When the etch step XeF2(g) → F (on 1 Si) + XeF (on 1 Si) (XeF2 breaking its Xe-F bond) on bare CoSi2(111) with Si-Co-Si trilayer termination (A = 1.10 nm² per surface cell) is calculated with r²SCAN+rVV10 (remark: not checked against measurements), the energy change from the separated reactants to the product is -3.13 eV.

We ran RPBE//rev-vdW-DF2 on *Al(C2H5)F2 → *AlF2 + *C2H5 on the Al-terminated (110) facet of Al3Ti and found that its forward activation barrier from the adsorbed reactant is 0.53 eV and its energy of the activated complex relative to the reactant in the gas phase is -0.61 eV.

When the reaction O-H* + Si(OEt)4 → O-Si(OEt)3* + EtOH (first ligand exchange) on hydroxylated α-Al2O3(0001) with 15.3 bridging OH/nm² (lateral cell area of 1.37 nm²) is calculated with RPBE//r²SCAN+rVV10 (remark: not checked against measurements), the E_ads of the unreacted molecule (negative = bound) is 0.36 eV, the energy of the separated products relative to the separated reactants is 0.52 eV, the energy of reaction from isolated reactants to isolated products, at the best site identified is 0.40 eV, the reaction energy to the adsorbed product state, referenced to the separated reactants, before desorption is 0.54 eV and the E_des (product) is -0.01 eV.

When a Zn vacancy with added 2 H near the interface of amorphous HfO2 on amorphous InGaZn4O7 (2.2 Å into the amorphous InGaZn4O7 from interface 1) is calculated with HISS (remark: one site in one model; includes a wider rearrangement of the stack; not checked against measurements), the Eb relative to 2 free H atoms (positive if bound), EF at the CBM of a-InGaZn4O7 is 5.74 eV.

When fluorine incorporated in place of oxygen in an amorphous In-Ga-O network (In-to-Ga ratio of 1 to 2) (at an O site with original bond lengths of 1.90, 1.90 and 1.97 Å (Ga–O) and 2.54 Å (In–O)) is calculated with DD-PBE0 (remark: a learned potential made the glass; not checked against measurements; one site in one model), the O vacancy filling energy relative to ½F2 (q = 0 empty, q = +1 filled, EF at the CBM, negative if exothermic) is -4.19 eV and the O vacancy filling energy relative to ½F2 (q = +2 empty, q = +1 filled, EF at the CBM, negative if exothermic) is -5.07 eV.

When SiH4 on Si(111) terminated by one OH group per surface Si atom (adsorbed without dissociation, 0.87/nm²) is calculated with r²SCAN+rVV10 (remark: not checked against measurements; an idealized termination), the adsorption energy (negative if bound) is -0.20 eV.

We ran r²SCAN+rVV10 on the reaction Si-N + NH3 → Si-NH2 + H-N of one molecule with one Si-N bond in amorphous Si2N2O (at one 1.72 Å bond picked as typical, with the attacked Si bonded to 4 N, and the leaving N to 3 Si at angles of 118° and 128° to the bond) (remark: a learned potential made the glass) and found that its ΔZPE of the pre-reaction complex (vs. free molecule + bare glass) is 0.17 eV.

When the gas-phase dissociative electron attachment e⁻ + MeCp → C5H4⁻ (SMILES [C]1C=CC=C1) + CH3 (parent molecule: methylcyclopentadienyl radical) is calculated with CCSD(T)//ωB97X-D3(BJ) (remark: not checked against measurements), the Eth (thermochemical, 0 K) is 2.72 eV.

We ran scalar-relativistic r²SCAN on the Y + Mo system (two neutral atoms in free space) (lowest-energy electronic solution found, interaction potential in units of the bare nucleus–nucleus Coulomb energy) (remark: not checked against measurements) and found that its φ(r = 0.7 Å) is 0.0239, its φ(r = 0.8 Å) is 0.0169, its φ(r = 0.9 Å) is 0.0118, its φ(r = 1 Å) is 0.00815, its φ(r = 1.1 Å) is 0.00558 and its φ(r = 1.2 Å) is 0.00381.

When an O atom (of a hydroxyl; neighbours In at 2.13 Å (which has 6 O), In at 2.27 Å (6 O), In at 2.30 Å (6 O); H at 1.003 Å; 1.0 Å from the defect) at interstitial H (charge +1; as a hydroxyl; nearest metals In at 2.5 Å, In at 2.7 Å, In at 2.7 Å, In at 2.9 Å and In at 3.0 Å) in amorphous In-Ga oxide (In:Ga = 3:1) is calculated with r²SCAN ΔSCF (remark: a learned potential made the glass; includes a lasting rearrangement of the glass; without the cell's charged background, about 0.2 eV higher per unit of positive charge), the O 1s BE shift vs. mean O BE of the defect-free film is 1.54 eV.

When the point defect As_C in 3C-SiC in F-43m (chemical potentials referenced to the elemental phases) is calculated with rev-vdW-DF2 with HSE06 band edges (remark: not converged with the cell's size; not checked against measurements), the formation energy with the Fermi level at midgap is 2.81 eV and the equilibrium charge state for a mid-gap Fermi level is 1 e.

When an In atom (bonded to 6 O; to 5 O without the defect; 3.07 Å from the defect) at interstitial H (charge -1; as a hydroxyl; nearest metals Zn at 2.1 Å, In at 2.4 Å, Zn at 2.5 Å, Zn at 2.6 Å and Zn at 2.9 Å) in amorphous In-Ga-Zn oxide (In:Ga:Zn = 5:1:6) is calculated with LAK on r²SCAN geometries (remark: such values missed their lab check, which had only other elements; a learned potential made the glass; the structure isn't a minimum in HSE06; it may ionize in a larger cell; metals trap two of the electrons, and in HSE06 such forms are almost never as stable as charge +1; includes a lasting rearrangement of the glass), the ¹¹⁵In nuclear quadrupole coupling constant (C_Q) is 108 MHz.

When a Zn atom (with a share of the trapped electrons; neighbours O at 1.96, 1.99 and 2.11 Å; nearest metal Ga at 2.46 Å; 3.58 Å from the defect) at interstitial H (charge -1; as a hydroxyl; nearest metals In at 2.6 Å, Zn at 2.6 Å, Ga at 2.7 Å, In at 2.7 Å and In at 2.7 Å) in InGaZnO4 in the amorphous phase is calculated with HSE06 ΔSCF on r²SCAN geometries (remark: not checked against measurements; a learned potential made the glass; metals trap two of the electrons, and in HSE06 such forms are almost never as stable as charge +1; without the cell's charged background, about 0.2 eV higher per unit of positive charge), the Zn 2p BE shift vs. mean Zn BE of the defect-free film is 0.07 eV.

When wz-GaN:Sr,Hf with 12.5% Sr and 12.5% Hf as percentages of all cation sites (no applied stress, one SQS realization with cell contents Ga36Sr6Hf6N48, uniformly poled (one domain)) is calculated with r²SCAN+rVV10 (remark: this method missed its lab check), the piezoelectric coefficient d33 is 6.0 pm/V, the piezoelectric coefficient d31 is -2.9 pm/V, the piezoelectric coefficient d15 is -4.6 pm/V and the effective piezoelectric coefficient d33,f of a clamped film along c is 3.65 pm/V.

When the gas-phase dissociative electron attachment e⁻ + SeH(NMe2) → SeH + NMe2⁻ is calculated with ωB97M-V//ωB97X-D3(BJ) (remark: not checked against measurements), the Eth (thermochemical, 0 K) is 1.51 eV.

We ran r²SCAN ΔSCF on r²SCAN+rVV10 geometries on a surface Ru atom (bonded to 9 Ru, and to O of the adsorbate; 1.2 Å below the adsorbate-free surface's top heavy atom; one of 3 alike) beside reacted RuO4 (split into O2Ru (on Ru) and 2 × O (on Ru)) on Ru(0001)-p(2×2)-O (θ = 1/4, hcp sites) (adsorbate coverage of 0.99 per nm²) (remark: its lab check passed, but had no case like this; other products may be lower) and found that its Ru 3d5/2 XPS peak position on a Fermi-referenced binding-energy scale calibrated with one measured line is 279.97 eV, its Ru 3d5/2 relative binding energy (substrate line set to zero) is -0.02 eV, its Ru 3d5/2 initial-state shift vs. the substrate line is 0.08 eV and its relaxation contribution to the Ru 3d5/2 chemical shift with respect to the substrate peak is -0.10 eV.

We ran ωB97M-V/C-PCM//B3LYP-D4 on the aqueous cleavage of the Si-O bond of Si(OH)3-OGe(OH)3 (a cluster model of SiGe's oxide) by water (helped by H3PO4) (plus 3 explicit H2O, etchant conc. 1 M, proceeding associatively) (remark: this method missed its lab check; in ωB97M-V/SMD it lies below a neighboring minimum, so is no barrier from that side) and found that its Gibbs free energy of the first transition state (Si-O bond formation) relative to the separated reactants at 25 °C is 53.2 kJ mol⁻¹.

When the point defect F_i in bixbyite In2O3 in Ia-3 (charge 0, spin 1/2, about C1 symmetry, nucleus: In with 6 O at 2.16 to 2.26 Å and 1 F at 2.17 Å, 2.17 Å from the atom with the most spin) is calculated with hybrid DFT (HSE06) (remark: the isotropic part lacks core polarization), the smallest-magnitude principal value of the ¹¹⁵In hyperfine tensor is -65.0 MHz, the indium-115 hyperfine tensor eigenvalue with the second-largest absolute value is -67.0 MHz and the principal ¹¹⁵In hyperfine coupling constant of largest magnitude is -69.4 MHz.

We ran PBEsol ΔSCF on r²SCAN+rVV10 geometries on a C atom (bonded to H, 2 C and Ru, and to Ru of the surface; one of 2 alike) of intact adsorbed (benzene)(1,3-cyclohexadiene)ruthenium on pristine RuAl(110) (adsorbate coverage of 1.00 per nm²) (remark: its lab check passed, but had no case like this; partly dissociated, with a bond stretched by over 18%; at best metastable, as a reacted form is lower) and found that its C 1s XPS peak position on a Fermi-referenced binding-energy scale calibrated with one measured line is 285.12 eV.

We ran r²SCAN+rVV10 on the reaction MoF6 → MoF5* + F* (opening one of the surface's Si-N bonds) on amorphous Si3N4, surface groups: 4.3 NH2/nm² + 4.3 NH/nm² (slab cell with a surface area of 1.16 nm²) (remark: one patch of a glass that a learned potential made; the slab has a lower form) and found that its Bader charge on the reacting Si atom in the transition state is 3.18 e, its Bader charge on the reacting N atom in the transition state is -1.76 e, its Bader charge on the reacting Mo atom in the transition state is 3.10 e and its Bader charge on the reacting F atom in the transition state is -0.70 e.

We ran PBE0-D3(BJ)//ωB97X-D3(BJ) on the reactant complex of the gas-phase oxidative addition Ru(dmbd)(CO)2 + NH3 → RuH(dmbd)(NH2)(CO)2 (singlet; dmbd: 2,3-dimethylbutadiene) (remark: not checked against measurements) and found that its ΔH_298 with respect to the isolated reactants is -100.6 kJ mol⁻¹.

When wz-AlN:Ca,Ti with 8.33% Ca and 8.33% Ti as percentages of all cation sites (fully relaxed, single Al40Ca4Ti4N48 SQS) is calculated with DFT-PBEsol (remark: not checked against measurements), the lattice parameter a is 3.187 angstrom and the lattice constant c is 5.020 angstrom.

When Al-substituted polar orthorhombic Hf0.5Zr0.5O2 with Al on 6.25% of cation sites and 1.56% of the O sites vacant to compensate it (on a (111) polar-phase template at -1% epitaxial strain, in its own energetically favored orientation, one Hf15Zr15Al2O63 quasirandom configuration) is calculated with HSE06 on r²SCAN+rVV10 geometries (remark: not checked against measurements), the relative energy (polar Pca2_1 film = 0) is 0.0 meV per formula unit.

We ran ωB97M-V//ωB97X-D3(BJ) on gaseous AlH2(nBu) (name: butyldihydridoaluminium) and found that its energy change of the cation on relaxation from the neutral geometry is -0.92 eV.